r²SCAN predicts that an In atom (with a share of the trapped electrons; neighbours O at 2.04, 2.12 and 2.17 Å; nearest metal In at 2.77 Å; 2.07 Å from the defect) at an O vacancy (charge 0; the missing O was bonded to 2 In and 1 Zn; nearest metals In at 2.1 Å, In at 2.2 Å, Zn at 2.5 Å, Zn at 2.8 Å and Zn at 3.6 Å) in amorphous InGaZnO<sub>4</sub> with a low mass density of 4.75 g cm⁻³ (remark: a learned potential made the glass) has a change in atomic-sphere s occupancy Δn<sub>s</sub> (same atom, with the defect minus without) of 0.09.
r²SCAN predicts that a Ga atom (with a share of the trapped electrons; neighbours O at 1.87, 1.88 and 2.03 Å; nearest metal In at 2.68 Å; 3.89 Å from the defect) at interstitial H (charge -1; as a hydroxyl; nearest metals Ga at 2.4 Å, Ga at 2.5 Å, Ga at 2.5 Å, Ga at 2.8 Å and In at 2.9 Å) in amorphous ternary oxide containing indium and gallium in a mole ratio of 1 to 1 (remark: a learned potential made the glass; it may ionize in a larger cell; metals trap two of the electrons, and in HSE06 such forms are almost never as stable as charge +1; includes a lasting rearrangement of the glass) has a change in atomic-sphere s occupancy Δn<sub>s</sub> (same atom, with the defect minus without) of 0.11.